Simulation summary

DFT-HSE06 predicts that the (100) surface of Tl2HgSnTe4 (I-42m) (4.2 Å film) has an electron affinity χ of 4.27 eV.
PBEsol+D3(BJ) gives a two-dimensional crystal of HBiSe2O6 (Cmc21) (1L) (remark: doubtful) an electron affinity χ of 2.89 eV.
PBEsol+D3 gives the (11-20) surface of Cs2SiH6 (P-3m1) (5.7-Å-thick slab) an electron affinity χ of 1.27 eV.
DFT-HSE06 gives the (100) surface of InAlSb2 (P-4m2) (15.7-Å-thick slab) an electron affinity χ of 3.90 eV.
DFT-HSE06 predicts that the (10-10) surface of NiRhF6 (R-3) (4.3 Å film) (remark: doubtful: this k-mesh is coarse for a metal) has an electron affinity χ of 7.88 eV.
HSEsol gives the (100) surface of Cs2GeI4 (I4/mmm) (8.7-Å-thick slab) an electron affinity χ of 3.65 eV.
HISS gives the (010) surface of Cu2O3 (Fdd2) (14.9 Å film) an electron affinity χ of 6.55 eV.
DFT (LDA) gives the (010) surface of NaHClBr (Cm) (8.8 Å film) an electron affinity χ of 2.54 eV.
DFT-HSE06 gives the (010) surface of RhAsS (Pca21) (17.3 Å film) an electron affinity χ of 4.48 eV.
DFT-r2SCAN predicts that the (11-20) surface of Cd2HgSSe2 (P3m1) (8.5-Å-thick slab) has an electron affinity χ of 4.42 eV.
DFT-HSE06 gives the (110) surface of magnesium sulphate (I41/amd) (7.0-Å-thick slab) an electron affinity χ of 2.19 eV.
DFT-PBEsol predicts that a neutral bromine-site vacancy in a sheet of CdMn2Br6 (supercell of 36 atoms) has an electron affinity χ of 4.14 eV.
DFT-PBEsol predicts that the (11-20) surface of CaZrP2 (R3m) (3.8-Å-thick slab) has an electron affinity χ of 3.81 eV.
DFT (LDA) gives the (010) surface of LaCO (C2/m) (5.9-Å-thick slab) an electron affinity χ of 1.79 eV.
DFT-HSE06 predicts that the (001) surface of NiWO4 (P21/c) (10.0 Å film) has an electron affinity χ of 4.75 eV.
DFT-PBEsol predicts that the (11-20) surface of BaVF6 (R-3) (7.4-Å-thick slab) has an electron affinity χ of 5.58 eV.
DFT-HSE06 predicts that the (110) surface of cobalt(II) pyrovanadate (C2/m) (9.8-Å-thick slab) has an electron affinity χ of 4.50 eV.
DFT-r2SCAN predicts that the (110) surface of Ge4SeTe3 (P2/c) (10.4-Å-thick slab) (remark: doubtful: the cells may differ in a second way, such as a distortion that only some of them made, so their differences needn't come from the stated change) has an electron affinity χ of 3.64 eV.
DFT-r2SCAN predicts that the (010) surface of ZnInGeAs3 (Cm) (6.1 Å film) has an electron affinity χ of 4.73 eV.
DFT-PBEsol predicts that the (11-20) surface of MgLaCuP2 (P3m1) (8.2-Å-thick slab) has an electron affinity χ of 2.97 eV.
DFT-PBEsol gives the (11-20) surface of LaPdAs (P63/mmc) (8.7-Å-thick slab) an electron affinity χ of 3.46 eV.
rVV10 predicts that a two-dimensional crystal of CuTeSeCl (P21/c) (1L) has an electron affinity χ of 4.52 eV.
HISS+SOC gives the (010) surface of YTaN2O (Pmc21) (18.4-Å-thick slab) an electron affinity χ of 2.35 eV.
DFT-r2SCAN predicts that a (11-20) film of Sr2AsI (about 9 Å thick (on the ordered crystal's own axes), with Sb for the outermost As) has an electron affinity χ of 2.49 eV.